DFT results

Q: What does DFT-HSE06 give for ZnC4H4Se3S (P1) (remark: doubtful: it includes the strain energy of another functional's geometry)?
A: The mixing enthalpy with respect to C2 ZnC4H4S4 and C2 ZnC4H4Se4 is 1.44 meV per atom.